{"compound": "antiperovskite Ba3SnO", "space_group": "Pm-3m", "system": "-3% biaxial strain in the (001) plane", "method": "PET-MAD-S 1.6 (machine-learned potential)", "E(ε) − E(0) [meV/atom]": 16.73, "mean in-plane stress (negative in compression) [GPa]": -2.886}
{"compound": "lithium sulfide LiS", "space_group": "P63/mmc", "system": "(0001) plane strained biaxially by +4.5%, remaining dimensions unchanged", "method": "PET-OMat-S (machine-learned potential)", "E(ε) − E(0) [meV/atom]": 17.45, "mean in-plane stress (negative in compression) [GPa]": 3.555}
{"compound": "Fe-Co-Ni compound FeCo2Ni", "space_group": "I-4m2", "system": "-0.8% biaxial strain parallel to (001)", "method": "MEAM (force field)", "E(ε) − E(0) [meV/atom]": 1.259, "mean in-plane stress (negative in compression) [GPa]": -2.271}
{"compound": "CsCl-type PdAl", "system": "+0.8% biaxial strain parallel to (001)", "method": "r2SCAN meta-GGA", "remark": "doubtful: the k-mesh, or the interpolation on it, may be too coarse", "E(ε) − E(0) [meV/atom]": 0.300, "mean in-plane stress (negative in compression) [GPa]": 0.648}
{"compound": "YTeF", "space_group": "P63/mmc", "system": "+2.4% uniaxial strain parallel to [11-20]", "method": "DFT (PBEsol)", "E(ε) − E(0) [meV/atom]": 3.097, "applied uniaxial stress (σ > 0 for tension) [GPa]": 1.785}
{"compound": "GeSi5", "space_group": "P2/c", "system": "+3% biaxial strain in the (001) plane", "method": "Tersoff (force field)", "E(ε) − E(0) [meV/atom]": 15.82, "mean in-plane stress (negative in compression) [GPa]": 4.029}
{"compound": "ordered Cd0.75Hg0.25Se", "space_group": "Pm", "system": "-1.2% biaxial strain parallel to (100)", "method": "r2SCAN meta-GGA", "E(ε) − E(0) [meV/atom]": 2.421, "mean in-plane stress (negative in compression) [GPa]": -1.008}
{"compound": "ordered AlAs0.8Sb0.2", "space_group": "Imm2", "system": "+1.2% biaxial strain parallel to (001)", "method": "DFT (PBEsol)", "E(ε) − E(0) [meV/atom]": 2.079, "mean in-plane stress (negative in compression) [GPa]": 1.161}